## Ir(111)/wz-Ga₀.₆₇Sc₀.₃₃N(0001)/Ir(111) heterostructure under short-circuit conditions, 8 cation planes thick, ordered alloy with zigzag chains of the rarer cation, fcc Ir strained to fit the film, abrupt single-domain model
LDA on r2SCAN+rVV10 geometries results
remark: the same calculation in r2SCAN+rVV10 missed its lab check; includes any change in the interface's bonding
Δφ_Bn on switching P from pointing toward the electrode to pointing away from it: -0.45 eV

## solid C2F6Te2 (SMILES FC(F)(F)[Te][Te]C(F)(F)F), molecular crystal, space group P21/c, 4 formula units per primitive cell
rev-vdW-DF2 results
remark: this method missed its lab check on differences between like compounds; this functional's sublimation energies depend on the pseudopotentials
electronic energy change on sublimation (no vibrational terms): 69.4 kJ/mol
heat of sublimation at 298 K: 64.9 kJ/mol
intermolecular cohesive energy (molecules fixed in their crystal conformation): 72.0 kJ/mol
ΔE_intra (crystal conformation → relaxed gas-phase conformation): -2.6 kJ/mol

## near-interface Hf_Si in the HfO₂/Si(001) system, 1.3 Å into the Si from interface 2, the lower (001) face of Si against HfO2, at a site bonded to 4 Si
r2SCAN results
remark: one site in one model; a metastable level in HSE06; includes a wider rearrangement of the stack; not converged with the cell's size; its depth differs with its charge
thermodynamic charge-state transition energy (+2/+1) from the top of the silicon valence band: 0.74 eV

## TiSi₂ in Cmcm, N interstitial defect (Nᵢ), most stable site, N next to 3 Si and 2 Ti, N taken from NH3 with release of H2
r2SCAN+rVV10 on rescaled r2SCAN geometries results
remark: not checked against measurements
energy of solution ΔE_sol (ZPE not included): 2.02 eV
solution energy including r2SCAN zero-point energy: 1.61 eV

## interstitial H in the near-interface region of the Al₂O₃/In-terminated InAs(001) system, 0.1 Å into the amorphous Al2O3 from interface 2, the lower cation-terminated (001) face of InAs against Al2O3, bonded to 1 O at charge +1, bonded to 1 O at charge -1
TASK results
remark: one site in one model; one charge is only metastable; includes a wider rearrangement of the stack; the H stays a proton, with its electrons on the stack's own atoms; a charge may be bound only by the small cell; an unsure charge correction; the same calculation in HSE06 missed its lab check
thermodynamic charge transition level ε(+1/0) referenced to the InAs valence band maximum: 0.82 eV
thermodynamic charge transition level ε(0/-1) referenced to the InAs valence band maximum: 0.74 eV

## pre-reactive complex of the abstraction PtCl₂(CO)₂ + GeH₃ → PtCl(CO)₂ + GeH₃Cl in the gas phase, doublet
PBE0-D3(BJ)//ωB97X-D3(BJ) results
remark: not checked against measurements; strong spin-orbit coupling is left out
relative enthalpy at 298 K (vs. separated reactants): -38.0 kJ/mol

## the gas-phase abstraction Ni(Me-amd)2 + OH → Ni(CH3NC(CH2)NCH3)(Me-amd) + H2O, Me-amd: N,N'-dimethylacetamidinate
ωB97X-D3(BJ) results
length of the reacting C–H bond in the first reactant: 1.10 Å
BO_Mayer(C–H) of the reacting bond in reactant 1: 0.94
net charge on the Ni atom in reactant 1 by Hirshfeld partitioning: 0.18 e
Hirshfeld charge of the reaction-site C atom in the first reactant: -0.10 e

## CH₃ adsorbate on a NiAl(110) slab with Al/Ni termination and 3.7 preadsorbed C5H5 per nm², 1.64 nm² cell
r2SCAN+rVV10//rev-vdW-DF2 results
remark: the same calculation in rev-vdW-DF2 missed its lab check on clean surfaces; the clean surface's cell may differ in width
change in E_ads with respect to the pristine surface (positive = less strongly bound): 0.12 eV

## Si, Ge–N defect pair (Ge_Si–Nᵢ), net spin 0 μB at charge +1 and 1 μB at charge 0
HSE06 results
remark: other motions may carry the capture; such barriers missed their lab check, and real ones can be far lower
E_b (Marcus), electron capture, q = +1: 0.40 eV

## amorphous Al₂O₃/amorphous SiO₂ heterostructure, O atom (bonded to 3 Al at 1.78 to 1.88 Å; 2.5 Å from the defect's centre; 3.1 Å into the amorphous Al2O3 from the interface) at an O vacancy (charge 0; 3.7 Å into the amorphous Al2O3 from the interface) in a stack
PBEsol ΔSCF on HSE06 geometries results
remark: atoms' shifts narrowly missed their lab check; one small model of the interface
E_B(O 1s, with defect) − E_B(O 1s, same atom without defect): -0.02 eV
initial-state O 1s binding energy shift relative to the same atom in the defect-free structure: 0.16 eV
final-state contribution to the O 1s core-level shift relative to the same atom without the defect: -0.18 eV

## amorphous indium gallium zinc oxide with an atomic ratio of In:Ga:Zn = 1:4:1, O atom (bonded to 1 In and 2 Ga; to 2 In and 2 Ga without the defect; 2.52 Å from the defect) at an O vacancy (charge +2; the missing O was bonded to 3 Ga; nearest metals Ga at 2.3 Å, Ga at 2.3 Å, Ga at 2.9 Å, Zn at 3.0 Å and Ga at 3.0 Å)
r2SCAN results
remark: such values missed their lab check; a learned potential made the glass; includes a lasting rearrangement of the glass
¹⁷O quadrupole coupling constant (C_Q): 4.46 MHz
asymmetry η_Q of the quadrupole coupling tensor: 0.36

## gas-phase dissociative electron attachment e⁻ + TeCl(OtBu) → Te(OtBu) + Cl⁻
PBE0-D3(BJ)//ωB97X-D3(BJ) results
remark: not checked against measurements
reaction threshold energy from thermochemistry at 0 K: -0.75 eV

## bare amorphous-InGaZnO₄ surface, band of the antisymmetric C-H stretch of CH3 bonded to Ga (2 modes per cell) at the reacting site before the step AlMe2* → AlMe* + Me* (earlier: AlMe3 monomer dissociates at its bond to Me), 1.2 nm² cell
PBEsol results
remark: not checked against measurements; one small patch, and a learned potential made the glass
per-cell infrared absorption intensity for light polarized normal to the surface: 0.1 km/mol

## amorphous Ga2O3, O atom (bonded to 3 Ga at 1.85 to 2.02 Å), defect-free, quenched sample 8
LAK on r2SCAN geometries results
remark: such values missed their lab check; a learned potential made the glass
¹⁷O quadrupole coupling constant (C_Q): 6.13 MHz

## SnO₂ in P4₂/mnm, rutile-type structure, in tension along [001], other stresses relaxed
r2SCAN results
ρv² of the slowest elastic wave at 15% elongation: 24.9 GPa
ρv² of the slowest elastic wave at 20% elongation: 14.1 GPa

## Hf solute at the Σ3 (112)[11̄0] STGB in fcc Rh, substituting on the most compressed Rh site, one solute atom per 0.71 nm²
r2SCAN results
remark: this method missed its lab check
energy change on moving the solute from a substitutional site in bulk Rh to the segregation site: 0.15 eV

## InP, Se–vacancy defect pair (Se_P–V_P), charge +1, spin 1/2, about C1 symmetry, nucleus: P with 4 In at 2.55 to 2.56 Å, 2.55 Å from the atom with the most spin
r2SCAN on HSE06 geometries results
remark: this charge is never the stable one
Voronoi spin population of the atom: 0.074 electrons

## Sn_Cu substitution at the (112)[11̄0] STGB in θ-CuAl₂, 1.21 solute atoms per nm²
r2SCAN + Landauer transport results
remark: this method missed its lab check on pure metals' clean boundaries; may include another fault beside the boundary; a lower structure may exist; may not be converged
solute-induced increase in specific grain boundary resistance: 0.064 fΩ m²
specific resistance (resistance × area): 0.652 fΩ m²
R̄: 39.3 %
Landauer conductance divided by cross-sectional area: 0.6034 ×10¹⁵ S/m²

## the reaction Ru(chd)(CO)* → Ru(CO)* + chd* on Ru(10-11), chd: 1,3-cyclohexadiene
harmonic transition-state theory on optB88-vdW//rev-vdW-DF2 results
remark: the same calculation in rev-vdW-DF2 missed its lab check on barriers; an adsorbate's ring lies on the surface, and has nearly left its metal; close to its periodic image, so may depend on the cell's size; the barrier may be too low, as DFT didn't follow the whole path; DFT didn't follow the whole path
log₁₀ of the forward rate constant k_f (s⁻¹) at 200 °C: -0.2
log₁₀ of the forward rate constant k_f (s⁻¹) at 300 °C: 2.1
log₁₀ of the forward rate constant k_f (s⁻¹) at 400 °C: 3.7

## GaN/SiO₂ heterostructure formed on the polar surfaces of GaN, O atom (bonded to 3 Si at 1.74 to 1.97 Å; 2.3 Å from the defect's centre; 1.4 Å into the amorphous SiO2 from the interface at the N face (000-1) of GaN) at an O vacancy (charge 0; 2.7 Å into the amorphous SiO2 from the interface at the N face (000-1) of GaN) in a stack
HSE06 results
remark: one small model of the interface
ground-state intrinsic atomic orbital (IAO) charge on the oxygen atom: -0.82 e

## alpha-Al2O3 in R-3c, C on O's site next to Ge on Al's site, in its lowest form at each charge
r2SCAN results
remark: the supercell may bias an open shell's anisotropy; not checked against measurements
dE_f/dε for biaxial strain in the (001) plane, tension positive, q = 0: -198 meV/%
strain derivative of the defect formation energy for uniaxial stress along [100] (tensile strain positive), charge state 0, minimum over defect orientations: -87 meV/%
strain sensitivity of the defect formation energy under [100] uniaxial tensile stress, signed maximum over orientations (q = 0): -54 meV/%

## Mo in Im3̄m, H-P pair (interstitial H and P on Mo's site), 108-site supercell, 4.21 Å apart, sharing 1 host neighbour, H beside 4 Mo
RPBE on rescaled r2SCAN geometries results
remark: not checked against measurements; may not be converged with the k-mesh
binding energy E_b (positive values indicate an attractive interaction): 0.033 eV

## amorphous Ga-Zn oxide (Ga:Zn = 1:5), Zn atom (bonded to 5 O at 1.94 to 2.16 Å), defect-free, quenched sample 7
LAK on r2SCAN geometries results
remark: such values missed their lab check; a learned potential made the glass
⁶⁷Zn quadrupolar coupling constant C_Q: 20.1 MHz

## gaseous TeO3, name: tellurium trioxide
binary-encounter-Bethe (BEB) theory on G0W0 levels//ωB97X-D3(BJ) results
remark: not checked against measurements
electron energy at the ionization cross section maximum: 88 eV

## a-InGaO (In:Ga = 1:2), Ga atom (bonded to 4 O; 3.87 Å from the defect) at an O vacancy holding one H (charge +1; as H on metal; the missing O was bonded to 3 Ga; nearest metals Ga at 1.7 Å, Ga at 1.9 Å, Ga at 2.2 Å, In at 3.2 Å and Ga at 3.7 Å)
HSE06 on r2SCAN geometries results
remark: such values missed their lab check; a learned potential made the glass; includes a lasting rearrangement of the glass
⁷¹Ga NMR quadrupolar coupling parameter C_Q: -17.6 MHz

## α-cristobalite SiO₂(101) with 4.9 OCH₃ per 100 Å², etch step (*O)3Si(OCH3) + HF(g) + HF(g) → (*O)2SiF(OCH3) + *OH + HF(g) (HF breaking the Si-O back bond, with a second HF as the proton's relay), 1.63 nm² cell
HSE06-D3(BJ)//r2SCAN+rVV10 with a CCSD(T) cluster correction results
remark: r2SCAN+rVV10 missed its lab check on barriers; a better way to the gas may need less
effective barrier (largest energy rise from an earlier to a later state along the pathway, including desorption): 1.41 eV

## Zn2SnO4 (P4122) with Hf on 3.12% of the Zn sites (7.7×10²⁰ cm⁻³), periodic array of neutral dopants, site beside 6 O, at the undoped r2SCAN lattice, no spin-orbit coupling
TASK on r2SCAN geometries results
remark: not checked against measurements
Fermi level position above the CBM (pristine host, same electron density, compensating jellium): 1.300 eV

## bare Cu(110), ordered monolayer of the amine C10H6F17N (R-NH2 → RNH2*, R = 1H,1H,2H,2H-perfluorodecyl), 3.72 molecules per nm², 2 per cell
r2SCAN+rVV10 on rev-vdW-DF2 geometries results
remark: this kind of calculation missed its lab check; such changes were mostly too negative; a thicker slab binds a little more weakly
change in work function after coating (Δφ): -1.20 eV

## amorphous Ga-Zn oxide (Ga:Zn = 5:1), O atom (bonded to 2 Ga and 1 Zn; 3.78 Å from the defect) at an O vacancy holding two H (charge 0; as two H on metals; the missing O was bonded to 3 Ga; nearest metals Ga at 1.9 Å, Ga at 2.1 Å, Ga at 2.6 Å, Ga at 3.0 Å and Ga at 3.4 Å)
r2SCAN results
remark: not checked against measurements; a learned potential made the glass; with the core hole its sign may differ
initial-state O 1s core-level shift (CLS) from the mean O binding energy in the defect-free film: 0.05 eV
initial-state ΔBE(O 1s) vs. the same atom without the defect: 0.16 eV

## Ge (Fd-3m) with Be on 1.56% of the Ge sites (6.8×10²⁰ cm⁻³), periodic array of neutral dopants, at the undoped r2SCAN lattice, no spin-orbit coupling, conduction band edge taken at L
LAK on r2SCAN geometries results
remark: not checked against measurements
energy of the Γ valley above the CBM (undoped): 0.032 eV
change with doping in the energy of the zone-centre valley relative to the conduction band edge: 0.043 eV
conduction valley offset ΔE_Δ from the band edge at k/k_X = 0.81 in the undoped crystal: 0.301 eV
shift in CB valley position relative to E_C after doping, at 0.81 of the distance from the zone center to X: -0.010 eV

## interstitial O near the interface of amorphous Al2O3 on amorphous InGa3Zn2O8, 4.4 Å into the amorphous InGa3Zn2O8 from interface 1, bonded to 1 In + 2 O at charge +2, bonded to 1 Ga + 1 In + 1 Zn at charge -2
HSE06 results
remark: one site in one model; the defect moves or rebonds away from this site; its depth differs with its charge
net spin moment, q = -1: 1 μ_B
minimum bond length at the O atom (O–Ga bond), charge state -1: 2.001 Å
intrinsic atomic orbital (IAO) partial charge of O in charge state -1: -0.59 e
highest Hirshfeld atomic spin density, on O, q = -1: 0.77 μ_B

## La₂O₃ (amorphous), reaction La-O + HCl → La-Cl + H-O of one molecule with one La-O bond, at one 2.46 Å bond picked as typical, with the attacked La bonded to 7 O, and the leaving O to 4 La at angles of 104°, 106° and 135° to the bond
PBE0-D3(BJ) on r2SCAN+rVV10 geometries results
remark: the same calculation in r2SCAN+rVV10 missed its lab check on reaction energies; a learned potential made the glass; other bonds change too; the search is unsure in glasses with a metal; the molecule falls apart with no barrier; the attacked bond doesn't fully break; includes a lasting rearrangement of the glass
ΔE_rxn (vs. free molecule + empty glass, negative = favourable): -1.71 eV